Calculated properties

## AlN(0001) surface (3/4 ML NH$_2$ + 1/4 ML NH$_3$ atop Al) bearing N-MoOCl$_3$* formed from N-H* and MoOCl$_4$ with release of HCl, H2 adsorbed, lateral cell area: 1.00 nm²
r²SCAN+rVV10 results
remark: the polar slab has an unscreened field; the precursor's own reaction is doubtful; the reference surface relaxed to a lower form
shortest distance from the molecule's H to the surface's Cl: 3.00 Å
net Bader charge of the adsorbed molecule: 0.00 e